Calculated properties

With DD-PBE0 on HSE06 geometries, we obtain for Ir on Ga's site in wurtzite GaN (space group P63mc) (charge +1, spin 1/2, about Cs symmetry, nucleus: Ir with 4 N at 1.97 to 2.00 Å, part of the defect and with the most spin) (remark: transition-metal guests' couplings missed their lab check; the orbital term is left out, and may be large; the isotropic part lacks core polarization) an anisotropic ¹⁹³Ir hyperfine constant b (A∥ = a + 2b) of 24.4 MHz. With DD-PBE0 on HSE06 geometries, we obtain for Ir on Zr's site in monoclinic ZrO2 (space group P21/c) (charge 0, spin 1/2, about C1 symmetry, nucleus: Ir with 6 O at 1.94 to 2.12 Å, part of the defect and with the most spin) (remark: transition-metal guests' couplings missed their lab check; the orbital term is left out, and may be large; the isotropic part lacks core polarization) an anisotropic ¹⁹³Ir hyperfine constant b (A∥ = a + 2b) of -21.9 MHz.